DFT results

tetragonal PdFe2NbTi2 (I4/mmm, tetragonal) was studied in MS2 (remark: doubtful: it includes the strain energy of another functional's geometry), where its ΔHf equals -0.38 eV atom⁻¹.
Within RPA@r2SCAN, tetragonal GaLi2BS4 (I-4, tetragonal) is found to have a ΔHf of -1.16 eV atom⁻¹.
Within rVV10, monoclinic MoWSnTe6 (Cm, monoclinic) is found to have a ΔHf of 0.02 eV atom⁻¹.
Au2HPS4 (P1) was studied in optPBE-vdW, where its ΔHf equals -0.18 eV atom⁻¹.
Within PBEsol, monoclinic Pd5Ge (C2/m, monoclinic) is found to have a ΔHf of -0.30 eV atom⁻¹.
tetragonal dichromium boride was studied in PBEsol, where its ΔHf equals -0.42 eV atom⁻¹.
Within MACE-MPA-0+D3(BJ) (machine-learned potential), MgSc2Se4 (I-42m) is found to have a ΔHf of -1.36 eV atom⁻¹.
monoclinic Ga2Al3Sb2As3 (Cm, monoclinic) was studied in PET-OMAD-S (machine-learned potential), where its ΔHf equals -0.27 eV atom⁻¹.